[r2SCAN meta-GGA] Ag2PrSi2 in #139: G-modulus = 61 GPa, E = 151 GPa